Calculated properties

r²SCAN run on Hf4CoC2 (Cmcm) finished: minimum hafnium–carbon bond distance d_min = 2.26 angstrom, minimum hafnium–cobalt bond distance d_min = 2.51 angstrom
r²SCAN run on Mg2Rh3Sn2 (R3m, no. 160) finished: mean net atomic charge of Mg from Bader analysis = 1.60 e, mean net atomic charge of Rh from Bader analysis = -1.23 e, mean net atomic charge of Sn from Bader analysis = 0.25 e
HSE run on Sr7Mn4O12 (P21/c, no. 14) finished: calculated bandgap = 2.81 eV
r²SCAN run on TiAgAl2 (P4/mmm, no. 123) finished: V_zz(Ti) = -0.24 ×10²¹ V/m², η_Q(Ti) = 0.00, magnitude of e²qQ/h at the Ti site = 1.45 MHz, highest nuclear quadrupole resonance frequency of titanium = 0.310 MHz, V_zz(Ag) = 7.88 ×10²¹ V/m², η_Q(Ag) = 0.00
r2SCAN + spin-orbit coupling run on LaCu2AlS4 (I222, no. 23) finished: spin-splitting energy ΔE (VB) = 0.00 meV, spin-splitting energy ΔE (CB) = 26 meV
r²SCAN run on Sc3Zr3MnTe2 (P-62m, no. 189) finished: interband imaginary permittivity ε″ at 3 eV = 12, interband imaginary permittivity ε″ at 5 eV = 9.0
r2SCAN+rVV10 run on YAgSn2Se4 (P2/m, no. 10) finished: calculated direct band gap with SOC = 0.75 eV
r2SCAN+rVV10 run on C22H26Br2N2O2 (P-1, no. 2) finished: stiffness coefficient c11 = 20.0 GPa, stiffness coefficient c12 = 7.2 GPa, stiffness coefficient c13 = 3.2 GPa, stiffness coefficient c22 = 15.8 GPa, stiffness coefficient c23 = 11.9 GPa, stiffness coefficient c33 = 52.1 GPa